Compound  Space group  Theory  Shear modulus G [GPa]  Elastic modulus [GPa]
Y₂FeGe₄  No. 38  DFT-r2SCAN  49  122
Cu3Se2  P-421m  DFT-r2SCAN  25  67
Zr2ON2  Ibca  DFT-r2SCAN  100  260
CdAl₂GeN₄  No. 121  DFT-r2SCAN  100  255
LiNiIn₄  No. 140  r2SCAN+rVV10  27  71
LiHf₂₄Si₁₅  No. 44  DFT-r2SCAN  104  252
Al₁₆Ti₇NbO₄₀  No. 42  DFT-r2SCAN  101  259
Li5As4  C2/m  DFT-r2SCAN  21  53
Chevrel LiMo₆S₈  -  DFT-r2SCAN  30  79
SrV4O10  P-1  r2SCAN+rVV10  48  124
Ag₈Au(BC₄N₄)₇(CN)₄  No. 8  DFT-r2SCAN  3  9
SrGeSe₂  No. 14  DFT-r2SCAN  10  25
Sb₂Si₃O₉  No. 176  r2SCAN+D4  42  98
Ca35PtN12Te18  P1  r2SCAN+rVV10  34  83
MgFeIr  Cmcm  DFT-r2SCAN  69  179
Co₄Pt  No. 87  DFT-r2SCAN  85  223
LaMgAg₄  No. 65  DFT-r2SCAN  28  74
Mg₂Ag₅Al  No. 123  DFT-r2SCAN  29  78
V₄GaAlN₂  No. 187  DFT-r2SCAN  124  297
Sc₃Pd₂Hg₃  No. 189  DFT-r2SCAN  32  87
CdZn₃S₄  No. 215  DFT-r2SCAN  29  77
Bi₂InO₄F  No. 10  DFT-r2SCAN  23  65
Hf₂Cu₂In  No. 136  DFT-r2SCAN  68  174
AcPt₂Al  No. 194  DFT-r2SCAN  36  98